Calculated properties

* ZnCu2Ag in P4/mmm: DFT-PBEsol C13 128.2 GPa, C33 162.5 GPa, C44 75.11 GPa, Poisson's ratio (Hill) 0.360, longitudinal sound velocity vl (polycrystalline) 4.553 km/s, polycrystalline shear wave velocity 2.131 km/s
* BeMg3S4 in I-42m: DFT-r2SCAN C13 57.75 GPa, C33 88.55 GPa, C44 39.72 GPa, Poisson's ratio (Hill) 0.320, longitudinal sound velocity vl (polycrystalline) 7.028 km/s, polycrystalline shear wave velocity 3.615 km/s
* Mg2HgCdSe4 in P3m1: DFT-r2SCAN C13 35.13 GPa, C33 80.67 GPa, C44 13.46 GPa, Poisson's ratio (Hill) 0.359, longitudinal sound velocity vl (polycrystalline) 3.742 km/s, polycrystalline shear wave velocity 1.754 km/s
* TiAg₂Al in P4/mmm, no. 123: HISS C13 93.97 GPa, C33 99.00 GPa, C44 71.51 GPa, maximum local spin moment 1.223 Bohr magnetons, Poisson's ratio (Hill) 0.346, longitudinal sound velocity vl (polycrystalline) 4.464 km/s
* VIr in P4/mmm, on the lattice of VCu: DFT-r2SCAN C13 329.8 GPa, C33 539.2 GPa, C44 168.3 GPa, Poisson's ratio (Hill) 0.358, longitudinal sound velocity vl (polycrystalline) 6.320 km/s, polycrystalline shear wave velocity 2.974 km/s
* Ta₂Pb in I4/mmm, no. 139: DFT-HSE06 C13 106.8 GPa, C33 267.0 GPa, C44 94.18 GPa, Poisson's ratio (Hill) 0.279, longitudinal sound velocity vl (polycrystalline) 4.170 km/s, polycrystalline shear wave velocity 2.308 km/s
* Ga₅C₃N in P6₃mc, no. 186: DFT-PBEsol C13 58.53 GPa, C33 282.3 GPa, C44 86.52 GPa, Poisson's ratio (Hill) 0.228, longitudinal sound velocity vl (polycrystalline) 6.871 km/s, polycrystalline shear wave velocity 4.077 km/s
* MgCd₂HgSe₄ in P3m1, no. 156: DFT-r2SCAN C13 35.96 GPa, C33 81.91 GPa, C44 12.89 GPa, Poisson's ratio (Hill) 0.365, longitudinal sound velocity vl (polycrystalline) 3.560 km/s, polycrystalline shear wave velocity 1.641 km/s
* CrFe₂Ni₅ in I4/mmm, no. 139: DFT-PBEsol (remark: doubtful) C13 168.6 GPa, C33 329.4 GPa, C44 155.2 GPa, maximum local spin moment 2.575 Bohr magnetons, Poisson's ratio (Hill) 0.278, longitudinal sound velocity vl (polycrystalline) 6.382 km/s
* CoPtCu₆ in P6̄m2, no. 187: DFT-PBEsol C13 119.2 GPa, C33 312.8 GPa, C44 48.73 GPa, maximum local spin moment 1.485 Bohr magnetons, Poisson's ratio (Hill) 0.364, longitudinal sound velocity vl (polycrystalline) 4.832 km/s
* Li₃AcAs₂ in P3̄m1, no. 164: DFT-PBEsol C13 22.81 GPa, C33 116.2 GPa, C44 40.23 GPa, Poisson's ratio (Hill) 0.197, longitudinal sound velocity vl (polycrystalline) 4.309 km/s, polycrystalline shear wave velocity 2.646 km/s
* Pu₂Au₂In in P4/mbm, no. 127: DFT-PBEsol (remark: not the ground state) C13 77.41 GPa, C33 102.6 GPa, C44 45.39 GPa, maximum local spin moment 4.988 Bohr magnetons, Poisson's ratio (Hill) 0.347, longitudinal sound velocity vl (polycrystalline) 2.939 km/s
* Hf₂NbMn₃ in R3̄m, no. 166: DFT-r2SCAN C13 57.91 GPa, C33 249.9 GPa, C44 47.53 GPa, maximum local spin moment 2.428 Bohr magnetons, Poisson's ratio (Hill) 0.255, longitudinal sound velocity vl (polycrystalline) 4.526 km/s
* WMo₂Ni in P4/mmm, no. 123: DFT-PBEsol C13 251.5 GPa, C33 323.7 GPa, C44 154.0 GPa, Poisson's ratio (Hill) 0.358, longitudinal sound velocity vl (polycrystalline) 5.526 km/s, polycrystalline shear wave velocity 2.599 km/s
* Ca₃BeN₂O in P4/mmm, no. 123: DFT-PBEsol C13 48.67 GPa, C33 225.1 GPa, C44 27.28 GPa, Poisson's ratio (Hill) 0.283, longitudinal sound velocity vl (polycrystalline) 7.485 km/s, polycrystalline shear wave velocity 4.118 km/s
* Ti₂ZnGa in P4/mmm, no. 123: DFT-PBEsol C13 112.9 GPa, C33 167.1 GPa, C44 116.8 GPa, Poisson's ratio (Hill) 0.305, longitudinal sound velocity vl (polycrystalline) 5.638 km/s, polycrystalline shear wave velocity 2.988 km/s